Computed values

Q: What does HSE06+D3(BJ) give for Bi substituting for S (site 3 of 4) in Pt4S4Se3Te (Pm) (1 in 8)?
A: The substitution energy is 0.7 eV.

Q: What does SevenNet-0 (machine-learned potential) give for Ni_Ga (site 2 of 6) in Ga3AlP3Sb (P3m1) (1 of 18 replaced)?
A: The substitution energy is -0.1 eV.

Task: estimate the DFT (PBEsol) result for Sc substituting for Ca in Ca3AuSn3Ge2 (P31m) (1 in 9).
Answer: substitution energy 0.5 eV

Task: estimate the MS-PBEl result for Sn_Sb (next to 3 Pt) in Ba2PtCuSb2 (P-6m2) (1 of 8 replaced) (remark: doubtful: it includes the strain energy of another functional's geometry).
Answer: substitution energy 0.8 eV

Task: estimate the r2SCAN+D3(BJ)-ATM+SOC result for Au_Ag (14-fold site) in La4PdAg3 (P4/mmm) (1 of 12 replaced) (remark: doubtful: it includes the strain energy of another functional's geometry).
Answer: substitution energy -1.3 eV

Task: estimate the hybrid DFT (HSE06) result for Bi_Sb in Y2Pt9Sb (P4/mmm) (1 of 4 replaced) (remark: doubtful: it includes the strain energy of another functional's geometry).
Answer: substitution energy 0.7 eV

Q: What does DFT (PBEsol) give for Li_Ni (next to 1 Co and 11 Ni) in CoNi8 (I4/mmm) (1 of 24 replaced)?
A: The substitution energy is 0.2 eV.

Q: What does MACE-MPA-0 (machine-learned potential) give for Co substituting for Rh in NbRhAs2 (Pnma) (1 in 8)?
A: The substitution energy is 0.5 eV.

Q: What does WC give for Cd_Na in RbNaS (P4/nmm) (1 of 8 replaced) (remark: doubtful: it includes the strain energy of another functional's geometry)?
A: The substitution energy is 1.9 eV.

Task: estimate the DFT (r2SCAN) result for Pb_Bi in Zr6RhBi2 (P-62m) (1 of 6 replaced).
Answer: substitution energy 0.4 eV

Task: estimate the hybrid DFT (HSE06) result for Mg substituting for Ag (10-fold site) in LaAg9Zn3 (P-1) (1 in 18).
Answer: substitution energy -0.3 eV

Q: What does PET-OMat-S (machine-learned potential) give for P substituting for Si in Sc2SiTe (R-3m) (1 in 7)?
A: The substitution energy is -2.0 eV.